First-principles data

Compound	Symmetry	System	Theory	Remark	Result
Ba3Sr3GaBiO2	P-4m2, No. 115	-	PBE+D3(BJ)	doubtful: it includes the strain energy of another functional's geometry	energy of mixing from Ba6GaBiO2 and Sr6GaBiO2 in the P4/mmm structure 17.81 meV/atom
Ta3Nb2Si5	Immm	-	PET-MAD-S 1.6 (machine-learned potential)	-	volume 16.7 Å³ per atom
Zn2PBr	R3m	-	PBE+D3(BJ)	without LO-TO splitting	highest zone-center phonon 356 cm⁻¹
Sc2TaNbO8	Cm, No. 8	-	revPBE	doubtful: it includes the strain energy of another functional's geometry	formation energy -2.86 eV per atom
rock-salt LaAs	Fm-3m	(110) surface, 19.7 Å film	PW91	doubtful: it includes the strain energy of another functional's geometry	surface energy 1.10 J/m²
C49 TiSi2 (001) surface	Cmcm, No. 63	7.1 Å film	revPBE	doubtful: it includes the strain energy of another functional's geometry	surface energy 1.52 J/m²
Sn2PtS4Se2	P3m1, No. 156	-	PBE+D3(BJ)	-	shear modulus (Hill average) 24.81 GPa; Young's modulus (Hill average) 62.02 GPa; elastic constant C11 139.0 GPa; elastic constant C12 40.93 GPa; elastic constant C13 22.57 GPa
La2ScAlO6 (11-20) surface	R-3, No. 148	11.1 Å film	PBE	-	theoretical smallest direct gap 3.924 eV
WGeSi	I4mm, No. 107	-	PET-OMat-S (machine-learned potential)	-	shear modulus (Hill average) 138.1 GPa; Young's modulus (Hill average) 332.9 GPa; elastic constant C11 325.9 GPa; elastic constant C12 136.8 GPa; elastic constant C13 91.96 GPa; elastic constant C33 404.0 GPa
MoSeTe	P63mc, No. 186	two-dimensional crystal, 2 layers	PBE+D3(BJ)	doubtful	electron affinity 3.42 eV
ZrVS4	-	two-dimensional crystal	PW91	-	theoretical band gap 0.00 eV
Ga3Al3PSb5	P3m1	neutral Ga vacancy (site 2 of 3), 36-atom cell	PW91	-	theoretical gap between filled and empty levels 0.000 eV
Cu2InGaO4	P-3m1, No. 164	neutral V_{In} center, 32-atom cell	HSE06	doubtful	theoretical widest gap near the Fermi level 0.562 eV
KSnAs (10-10) surface	P63mc, No. 186	10.7 Å film	PBEsol	-	surface energy 0.60 J/m²
Ti2CN	R-3m	neutral C-on-N antisite, 28-atom cell, from the pure elements	PBE	-	formation energy 1.70 eV
Co3Ag (100) surface	Pmmn, No. 59	8.2 Å film	LDA (VWN)	doubtful: it includes the strain energy of another functional's geometry	surface energy 2.15 J/m²